Simulation summary

NH2/Mo(110) with 2.3 EtCp nm⁻² preadsorbed (1.75 nm² cell) was studied in r2SCAN+rVV10//rev-vdW-DF2 (remark: the same calculation in rev-vdW-DF2 missed its lab check on clean surfaces; the clean surface's cell may differ in width), where its coverage-induced change in adsorption energy from the clean surface (positive if weaker) equals 0.26 eV.
Within r2SCAN+rVV10//rev-vdW-DF2, (CH3)3CNH2 adsorbed on the (111) face of iridium after preadsorption of 1.9 C5H4CH3 groups per nm² (1.61 nm² cell) (remark: the same calculation in rev-vdW-DF2 missed its lab check on clean surfaces; the clean surface's cell may differ in width) is found to have a coverage-induced change in adsorption energy from the clean surface (positive if weaker) of 0.31 eV.